Calculated properties

formula	space group	system	theory	remark	result
InGaZnO4 (amorphous)	-	O atom (bonded to 2 In and 2 Zn; 3.46 Å from the defect) at interstitial H (charge -1; as a hydroxyl; nearest metals Ga at 2.5 Å, In at 2.6 Å, Zn at 2.8 Å, Zn at 2.9 Å and In at 3.1 Å)	LAK on r2SCAN geometries	such values missed their lab check; a learned potential made the glass; it may ionize in a larger cell; metals trap two of the electrons, and in HSE06 such forms are almost never as stable as charge +1	nuclear quadrupole coupling constant C_Q of ¹⁷O -2.64 MHz
amorphous phase of In-Ga-Zn-O with 4:2:3 cation stoichiometry	-	In atom (bonded to 6 O; 3.69 Å from the defect) at an O vacancy holding one H (charge -1; as H on metal; the missing O was bonded to 1 In, 1 Ga and 2 Zn; nearest metals Zn at 1.6 Å, In at 2.0 Å, In at 2.2 Å, Zn at 2.3 Å and Ga at 3.0 Å)	r²SCAN	not checked against measurements; a learned potential made the glass; it may ionize in a larger cell; metals trap two of the electrons, and in HSE06 such forms are almost never as stable as charge +1; without the cell's charged background, about 0.2 eV higher per unit of positive charge; with the core hole its sign may differ	initial-state In 1s binding energy relative to the average for indium in the defect-free film -0.18 eV; In 1s BE shift (initial state only, same atom, defective minus pristine) 0.06 eV
GaSb	F-43m	antiphase boundary on (110), under 2% compressive biaxial strain in the plane	PBEsol on r2SCAN geometries	not checked against measurements	planar fault energy 184 mJ/m²
amorphous SiO2 surface with an OH density of 4.1 nm⁻²	-	reaction O-H* + Hf(NMe2)4 → O-Hf(NMe2)3* + HNMe2 (Hf(NMe2)4 = tetrakis(dimethylamido)hafnium) at a full inhibitor layer of pivalic acid (bound by tBuCOOH + OH* → C5H9O2* + H2O; 2.8 per nm²), 1.45 nm² surface unit cell, gas-phase pressure of 10 Pa	transition-state theory on optB88-vdW//r2SCAN+rVV10	not checked against measurements; an unconfirmed saddle; one patch of a glass that a learned potential made; the slab has a lower form; with estimated vibrations	Arrhenius activation energy referenced to the adsorbed state at 250 °C 0.60 eV; decadic logarithm of the rate coefficient in s⁻¹ for reaction out of the adsorbed state at 250 °C 1.9; log10 of the reverse rate constant in s⁻¹ at 250 °C 10.4; log10 of the reactive sticking coefficient at 250 °C -7.3
Cl-substituted hydroxylated α-Al2O3(0001), initially 15.3 bridging OH per nm², with 5.1 per nm² of them replaced by Cl	-	reaction OH(surface) + HCl(g) → Cl(surface) + H2O(g), cell area 1.37 nm²	rev-vdW-DF2//r2SCAN+rVV10	not checked against measurements; a rebuilt layer, which a real surface needn't reach	integral reaction energy at this coverage, averaged from zero coverage 0.27 eV; mean energy change of the reaction on going from 0.7 nm⁻² to this coverage 0.26 eV
N2O/m-HfO2(-111), hydroxylated (terminal OH: 2.3 nm⁻², bridging OH: 2.3 nm⁻², H2O: 2.3 nm⁻²)	-	molecularly adsorbed at 0.76 per nm²	r2SCAN+rVV10	not checked against measurements	electronic adsorption energy ΔE_ads, exothermic negative -0.52 eV
F on O's site in amorphous In-Ga-Zn oxide (In:Ga:Zn = 1:4:1)	-	at an O site originally bonded to Ga at 1.85 Å, Ga at 1.90 Å, Ga at 2.13 Å, Zn at 2.20 Å, Fermi level at the conduction band minimum, against ½F2 and ½O2	HSE06	a learned potential made the glass; not checked against measurements; one site in one model	formation energy in charge state +1 -0.47 eV; formation energy in charge state -1 0.82 eV
adsorbate-free W (110) facet	-	surface W atom (bonded to 10 W, and to C and Mo of the adsorbate; level with the adsorbate-free surface's top heavy atom; one of 2 alike) beside the adsorbed product of the step Mo(CO)6 → Mo(CO)5* + CO*, surface coverage 0.88 nm⁻²	r2SCAN on r2SCAN+rVV10 geometries	the product may have lower forms	ground-state q_Bader(W) 0.26 e; Q_Bader of W (final state, incl. core-hole charge) -0.33 e
the gas-phase ion-pair formation e⁻ + Zn(OtBu) → Zn⁺ + OtBu⁻ + e⁻	-	-	r2SCAN-D4//ωB97X-D3(BJ)	not checked against measurements	Eth (thermochemical, 0 K) 9.09 eV
reaction Al(acac)(CH3)2* → Al(acac)(CH3)* + CH3* on Co(0001)	-	acac: acetylacetonate	optB88-vdW//rev-vdW-DF2	the same calculation in rev-vdW-DF2 missed its lab check; no saddle, as the path falls straight to the products	Ea along the proposed path (from the adsorbed reactant) 0.04 eV; E_max(proposed path) − E(gas-phase reactant) -1.24 eV
reaction 1/2 [Cu(iPr-amd)]2(g) → Cu(s) + 4/3 CH3CCH(g) + C2H2(g) + 2 HCN(g) + 23/6 H2(g)	-	iPr-amd: N,N'-diisopropylacetamidinate	RPBE//rev-vdW-DF2	this method missed its lab check, putting depositions too far uphill	reaction energy (electronic) 8.46 eV; Gibbs free energy of reaction at 200 °C and 1 bar partial pressure of each gas 1.74 eV; Gibbs free energy of reaction at 300 °C and 1 bar partial pressure of each gas 0.59 eV; Gibbs free energy of reaction at 400 °C and 1 bar partial pressure of each gas -0.57 eV
bare (0001) face of ruthenium	-	reaction [C2H3O2]* + Ru(tmm)(CO)3 → [C2H3O2]Ru(tmm)(CO)2* + CO (Ru(tmm)(CO)3 = tricarbonyl(trimethylenemethane)ruthenium) at a full inhibitor layer of acetic acid (bound by AcOH → C2H3O2* + ½ H2; 7.6 per nm²), supercell area of 1.57 nm²	optB88-vdW//r2SCAN+rVV10	not checked against measurements	reaction energy from the separated reactants to the adsorbed products 1.19 eV; reaction energy from the separated reactants to the separated products 1.37 eV